Os on Hf's site in monoclinic HfO2 (P21/c) (net spin 2 μB at charge +2 and 3 μB at charge +1) was studied in DD-r²SCAN (remark: a lower electronic state was found; the carrier changes its orbital on the way; the host also self-traps holes; such barriers missed their lab check, and real ones can be far lower), where its Marcus barrier for valence-band hole capture by the +1 charge state equals 0.00 eV. A Te dopant on an O site in monoclinic zirconium oxide (No. 14) (4-fold Zr-coordinated O site, mean distance 2.21 Å, total magnetic moment 0 μB for q = +6 and 1 μB for q = +5) was studied in DD-r²SCAN (remark: it has rearranged away from the named sites; one charge is never the lowest (negative U); an unsure charge correction; one vibration describes it poorly; such barriers missed their lab check, and real ones can be far lower), where its Marcus-theory energy barrier to electron capture, initial charge +6 equals 0.61 eV. A Re dopant on a Si site in α-quartz silicon dioxide (No. 154) (total magnetic moment 1 μB for q = 0 and 2 μB for q = -1, metastable configuration at q = -1) was studied in r²SCAN (remark: such barriers missed their lab check, and real ones can be far lower), where its Marcus-theory energy barrier to electron capture, initial charge 0 equals 0.01 eV and its Marcus barrier for valence-band hole capture by the -1 charge state equals 2.43 eV. Pt on a lattice site in diamond-cubic germanium (No. 227) (total spin moment of 0 μB in the 0 charge state and 1 μB in the -1 charge state) was studied in HISS (remark: the spin is unsure; the carrier changes its orbital on the way; such barriers missed their lab check, and real ones can be far lower), where its Marcus-theory energy barrier to electron capture, initial charge 0 equals 0.19 eV. Interstitial Rh in wurtzite GaN (P63mc) (net spin 0 μB at charge +3 and 1 μB at charge +2) was studied in r²SCAN (remark: such barriers missed their lab check, and real ones can be far lower), where its Marcus-theory energy barrier to electron capture, initial charge +3 equals 0.42 eV, its classical h⁺ capture barrier (CCD curve crossing, q_initial = +2) equals 0.01 eV and its Marcus barrier for valence-band hole capture by the +2 charge state equals 0.01 eV. Pd on Si's site in diamond cubic Si (Fd-3m) (net spin 0 μB at charge 0 and 1 μB at charge -1) was studied in HISS (remark: the spin is unsure; other motions may carry the capture; the carrier changes its orbital on the way; such barriers missed their lab check, and real ones can be far lower), where its Marcus barrier for valence-band hole capture by the -1 charge state equals 1.09 eV. Within HSE, a Mn dopant on a Ga site in InGaZnO4 (indium gallium zinc oxide) (No. 10) (ordered cations, spin moment of 2 μB in the +2 charge state and 3 μB in the +1 charge state) (remark: from an extrapolated curve; such barriers missed their lab check, and real ones can be far lower) is found to have a Marcus-theory energy barrier to electron capture, initial charge +2 of 0.55 eV and a Marcus barrier for valence-band hole capture by the +1 charge state of 0.18 eV. Tc on Ga's site in beta-Ga2O3 (C2/m) (on the Ga site with 6 O neighbours at a mean 2.00 Å, net spin 1 μB at charge +3 and 2 μB at charge +2, in a metastable form at charge +3) was studied in r²SCAN (remark: one charge would lose its carrier to a band; the host also self-traps holes; from an extrapolated curve; such barriers missed their lab check, and real ones can be far lower), where its Marcus barrier for valence-band hole capture by the +2 charge state equals 0.34 eV. Within DD-r²SCAN, a Be dopant on an In site in bixbyite indium sesquioxide (6-fold O-coordinated In site, mean distance 2.19 Å, total magnetic moment 2 μB for q = +1 and 1 μB for q = 0) (remark: the same atoms are lower as another defect; such barriers missed their lab check, and real ones can be far lower) is found to have a Marcus-theory energy barrier to electron capture, initial charge +1 of 0.18 eV. Within HSE, a Ca dopant on an Al site in alpha-aluminium oxide (No. 167) (total spin moment of 3 μB in the +2 charge state and 2 μB in the +1 charge state) (remark: the spin is unsure; the carrier changes its orbital on the way; from an extrapolated curve; such barriers missed their lab check, and real ones can be far lower) is found to have a Marcus barrier for valence-band hole capture by the +1 charge state of 0.20 eV. Within HSE, Os on a lattice site in diamond (carbon) (total spin moment of 1 μB in the +1 charge state and 0 μB in the 0 charge state) (remark: such barriers missed their lab check, and real ones can be far lower) is found to have a Marcus barrier for valence-band hole capture by the 0 charge state of 0.71 eV. A Sb dopant on a Si site in beta-trisilicon tetranitride (total spin moment of 0 μB in the +1 charge state and 1 μB in the 0 charge state) was studied in HISS (remark: one charge is never the lowest (negative U); other motions may carry the capture; such barriers missed their lab check, and real ones can be far lower), where its Marcus-theory energy barrier to electron capture, initial charge +1 equals 0.24 eV.